vdW-DF3-opt2 run on Sn2Pb2CGe3 (Pmm2) finished: formation energy = 0.52 eV per atom